otherwise H-covered Si(001)-2×1, reaction SiH3CH3(g) → SiH3* + CH3* (dissociative adsorption) at the two atoms of one dimer (bare Ge and bare Ge), 2.36 nm² cell; transition-state theory on ωB97M-V//r2SCAN+rVV10 (remark: r2SCAN+rVV10 missed its lab check on barriers); log10 of the rate of crossing the barrier in s⁻¹ (from the gas at 1 Torr, per free site, 400 °C) -6.0; log10 of the rate of crossing the barrier in s⁻¹ (from the gas at 1 Torr, per free site, 600 °C) -4.1; log10 of the rate of crossing the barrier in s⁻¹ (from the gas at 1 Torr, per free site, 800 °C) -2.9; log10 of the rate of crossing the barrier in s⁻¹ (from the gas at 1 Torr, per free site, 1000 °C) -2.0; log10 of the rate constant of crossing the barrier in s⁻¹ (from the adsorbed state, 400 °C) 0.8; log10 of the rate constant of crossing the barrier in s⁻¹ (from the adsorbed state, 600 °C) 3.4
aqueous Ga-N scission with H2PO4⁻ as the etching species (Ga(OH)2(H2O)-NHGa(OH)2(H2O) cluster for GaN), plus 3 explicit H2O, etchant conc. 1 M, route beginning with attachment of the incoming group to the metal; ωB97M-V/C-PCM//B3LYP-D4 (remark: this method missed its lab check; the metal has fewer neighbors than in many solids, so may react far more easily than its film; the metal may hold too few waters; ωB97M-V's barriers on metals are below measured ones; forms with a further bridge, which can be much lower, were left out); Gibbs energy barrier at 25 °C (largest rise from the reactants or any minimum reached first) 42.5 kJ/mol; log10 of the Eyring rate per bond in s⁻¹ (25 °C, 1 mol/L of etchant) 5.4
Zr (P63/mmc), Ti on Zr's site at the I2 stacking fault on (0001); r²SCAN (remark: this method missed its lab check); change in the fault energy per 1% of sites (estimated for a dilute random solution) -1.8 mJ/m²
the aqueous cleavage of the In-O bond of In(OH)F(H2O)-OIn(OH)2(H2O) (a cluster model of In2O3) by HF with H3O⁺, 3 further explicit waters, etchant at 1 mol/L, its parts already together, a path on which the metal first binds the new group; ωB97M-V/SMD//B3LYP-D4 (remark: this method missed its lab check; includes the metal's uptake of water; the metal may hold too few waters; forms with a further bridge, which can be much lower, were left out); Gibbs energy of the reactant complex relative to the separated reactants (25 °C) -106.1 kJ/mol; Gibbs energy of the first transition state relative to the separated reactants (In-F forms, 25 °C) -93.7 kJ/mol; Gibbs energy of the intermediate relative to the separated reactants (with the bond whole and a new group other than water on the metal, 25 °C) -138.4 kJ/mol; Gibbs energy of the second transition state relative to the separated reactants (In-O breaks, 25 °C) -90.0 kJ/mol; Gibbs energy of the product complex relative to the separated reactants (25 °C) -97.6 kJ/mol